Within r²SCAN, BaRh2O6 (space group P-31m) (remark: may be too low, without LO-TO splitting) is found to have a highest phonon frequency of 663 cm-1.
neodymium oxyselenide (Nd2O2Se) (space group P-3m1) was studied in r²SCAN, where its highest phonon frequency equals 534 cm-1, its highest longitudinal phonon frequency at gamma equals 534 cm-1, its mean phonon frequency equals 236 cm-1, its Debye temperature of the mean phonon frequency equals 453 K, its widest phonon gap equals 43 cm-1 and its zero point energy equals 43.9 meV/atom.
VRbBr3 (space group P63cm) was studied in r²SCAN+U+rVV10, where its highest phonon frequency equals 260 cm-1, its highest longitudinal phonon frequency at gamma equals 258 cm-1, its mean phonon frequency equals 114 cm-1, its Debye temperature of the mean phonon frequency equals 219 K, its widest phonon gap equals 36 cm-1 and its zero point energy equals 21.2 meV/atom.
AgCsBr2 (space group P4/nmm) was studied in r²SCAN+rVV10, where its highest phonon frequency equals 171 cm-1, its highest longitudinal phonon frequency at gamma equals 171 cm-1, its mean phonon frequency equals 73 cm-1, its Debye temperature of the mean phonon frequency equals 141 K, its widest phonon gap equals 0 cm-1 and its zero point energy equals 13.7 meV/atom.
FeCo5S8 (space group F-43m) was studied in r²SCAN (remark: may be too low, without LO-TO splitting), where its highest phonon frequency equals 402 cm-1.
Within r²SCAN, Cd2SO6H2 (space group C2/c) is found to have a highest phonon frequency of 3674 cm-1, a highest longitudinal phonon frequency at gamma of 3674 cm-1, a mean phonon frequency of 645 cm-1, a Debye temperature of the mean phonon frequency of 1236 K, a widest phonon gap of 2473 cm-1 and a zero point energy of 119.9 meV/atom.
CuBa2O3 (space group Immm) was studied in r²SCAN, where its highest phonon frequency equals 536 cm-1, its highest longitudinal phonon frequency at gamma equals 536 cm-1, its mean phonon frequency equals 227 cm-1, its Debye temperature of the mean phonon frequency equals 436 K, its widest phonon gap equals 0 cm-1 and its zero point energy equals 42.3 meV/atom.
Within r²SCAN, barium chlorovanadate apatite is found to have a highest phonon frequency of 893 cm-1, a highest longitudinal phonon frequency at gamma of 893 cm-1, a mean phonon frequency of 319 cm-1, a Debye temperature of the mean phonon frequency of 612 K, a widest phonon gap of 363 cm-1 and a zero point energy of 59.4 meV/atom.
K2Sm2IrO7 (space group R-3c) was studied in r²SCAN, where its highest phonon frequency equals 708 cm-1, its mean phonon frequency equals 297 cm-1, its Debye temperature of the mean phonon frequency equals 570 K, its widest phonon gap equals 53 cm-1, its zero point energy equals 55.3 meV/atom and its isochoric specific heat at 298 K equals 0.358 J/(g K).
BiSb7Te12 (space group C2/m) was studied in r²SCAN+rVV10, where its highest phonon frequency equals 171 cm-1, its mean phonon frequency equals 87 cm-1, its Debye temperature of the mean phonon frequency equals 167 K, its widest phonon gap equals 0 cm-1, its zero point energy equals 16.2 meV/atom and its isochoric specific heat at 298 K equals 0.189 J/(g K).
VZn2N3 (space group Cmc21) was studied in r²SCAN, where its highest phonon frequency equals 872 cm-1, its highest longitudinal phonon frequency at gamma equals 872 cm-1, its mean phonon frequency equals 386 cm-1, its Debye temperature of the mean phonon frequency equals 740 K, its widest phonon gap equals 59 cm-1 and its zero point energy equals 71.8 meV/atom.
G-phase Al12Mn was studied in r²SCAN, where its highest phonon frequency equals 369 cm-1, its mean phonon frequency equals 241 cm-1, its Debye temperature of the mean phonon frequency equals 463 K, its widest phonon gap equals 0 cm-1, its zero point energy equals 44.9 meV/atom and its isochoric specific heat at 298 K equals 0.760 J/(g K).
LiUO5B (space group P21/c) was studied in r²SCAN, where its highest phonon frequency equals 1401 cm-1, its highest longitudinal phonon frequency at gamma equals 1401 cm-1, its mean phonon frequency equals 453 cm-1, its Debye temperature of the mean phonon frequency equals 870 K, its widest phonon gap equals 193 cm-1 and its zero point energy equals 84.3 meV/atom.
NiTi2O10P2 (space group P21/c) was studied in r²SCAN+U, where its highest phonon frequency equals 1222 cm-1, its highest longitudinal phonon frequency at gamma equals 1217 cm-1, its mean phonon frequency equals 483 cm-1, its Debye temperature of the mean phonon frequency equals 927 K, its widest phonon gap equals 158 cm-1 and its zero point energy equals 89.8 meV/atom.
Within r²SCAN+rVV10, Ba2Ag2HfSe5 (space group C2/m) is found to have a highest phonon frequency of 212 cm-1, a highest longitudinal phonon frequency at gamma of 211 cm-1, a mean phonon frequency of 109 cm-1, a Debye temperature of the mean phonon frequency of 210 K, a widest phonon gap of 0 cm-1 and a zero point energy of 20.4 meV/atom.
Sr3ScB3O9 (space group R-3) was studied in r²SCAN, where its highest phonon frequency equals 1361 cm-1, its highest longitudinal phonon frequency at gamma equals 1350 cm-1, its mean phonon frequency equals 475 cm-1, its Debye temperature of the mean phonon frequency equals 911 K, its widest phonon gap equals 250 cm-1 and its zero point energy equals 88.4 meV/atom.